Formula & Space group & System & Functional & Remark & Density of states within about 0.2 eV of the Fermi level [states/eV per atom] \\
\hline
W2Co3Ni3 & R32 & (10-10) surface, 9.7 Å film & HSE06 hybrid DFT & doubtful: the cells may be in different spin or electronic states, so their differences needn't come from the stated change & 0.442 \\